Calculated properties

intermetallic FeCo3Pt3 (Cm, monoclinic) by PBEsol+DMFT → largest lasting magnetic moment of any d shell in the paramagnetic regime 2.428 μB, maximum instantaneous local moment of a d shell 2.724 μB
intermetallic FeCoPtNi5 (Pmm2, orthorhombic) by PBEsol+DMFT → largest lasting magnetic moment of any d shell in the paramagnetic regime 2.449 μB, maximum instantaneous local moment of a d shell 2.702 μB
PtV2S6 (platinum vanadium sulfide) (C2/m, monoclinic), +2% uniaxial strain along [010] by PBEsol+DMFT → largest lasting magnetic moment of any d shell in the paramagnetic regime 0.091 μB, maximum instantaneous local moment of a d shell 1.751 μB, mass enhancement factor 1.073
intermetallic VFe2Pt2 (C2/m, monoclinic) by PBEsol+DMFT → largest lasting magnetic moment of any d shell in the paramagnetic regime 1.701 μB, maximum instantaneous local moment of a d shell 2.359 μB, mass enhancement factor 2.914
BaMoWO6 (barium molybdenum tungsten oxide) (P312, trigonal) by PBEsol+DMFT → largest lasting magnetic moment of any d shell in the paramagnetic regime 1.710 μB, maximum instantaneous local moment of a d shell 2.112 μB
NaCu2VS4 (sodium copper vanadium sulfide) (P-42m, tetragonal), +2.4% uniaxial strain along [110] by PBEsol+DMFT → largest lasting magnetic moment of any d shell in the paramagnetic regime 0.063 μB, maximum instantaneous local moment of a d shell 1.700 μB
Fe2CoNiGe8 (iron cobalt nickel germanide) (Immm, orthorhombic), +1.6% biaxial strain in the (010) plane, other dimensions held by PBEsol+DMFT → largest lasting magnetic moment of any d shell in the paramagnetic regime 0.528 μB, maximum instantaneous local moment of a d shell 1.713 μB, mass enhancement factor 1.681
ZrTaTi2V2Ru2 (P-4m2, tetragonal) by PBEsol+DMFT → largest lasting magnetic moment of any d shell in the paramagnetic regime 1.573 μB, maximum instantaneous local moment of a d shell 2.358 μB, mass enhancement factor 2.406
Pd2F5 (palladium fluoride) (C2/c, monoclinic) by PBEsol+DMFT → largest lasting magnetic moment of any d shell in the paramagnetic regime 1.179 μB, maximum instantaneous local moment of a d shell 1.536 μB, mass enhancement factor 4.414
intermetallic Co4PdRu3 (P-6m2, hexagonal) by PBEsol+DMFT (remark: not the ground state) → largest lasting magnetic moment of any d shell in the paramagnetic regime 0.770 μB, maximum instantaneous local moment of a d shell 1.652 μB, mass enhancement factor 1.933
MgZr3Ir2NiGa2 (Amm2, orthorhombic) by PBEsol+DMFT → largest lasting magnetic moment of any d shell in the paramagnetic regime 0.035 μB, maximum instantaneous local moment of a d shell 0.962 μB, mass enhancement factor 1.028
Co5Ir (P4/mmm) by PBEsol+DMFT → largest lasting magnetic moment of any d shell in the paramagnetic regime 0.978 μB, maximum instantaneous local moment of a d shell 1.682 μB, mass enhancement factor 2.457
ordered Hf0.5Zr0.5Fe2 (F-43m, cubic) by PBEsol+DMFT → largest lasting magnetic moment of any d shell in the paramagnetic regime 0.984 μB, maximum instantaneous local moment of a d shell 2.049 μB, mass enhancement factor 2.231
intermetallic FePt6Ni (P4/mmm, tetragonal) by PBEsol+DMFT → largest lasting magnetic moment of any d shell in the paramagnetic regime 2.635 μB, maximum instantaneous local moment of a d shell 2.823 μB
TaPd2In (P4/mmm) by PBEsol+DMFT → largest lasting magnetic moment of any d shell in the paramagnetic regime 0.009 μB, maximum instantaneous local moment of a d shell 0.796 μB, mass enhancement factor 1.014
Cs2CuTlF6 (cesium copper thallium fluoride) (Fm-3m, cubic) by PBEsol+DMFT → largest lasting magnetic moment of any d shell in the paramagnetic regime 0.717 μB, maximum instantaneous local moment of a d shell 0.992 μB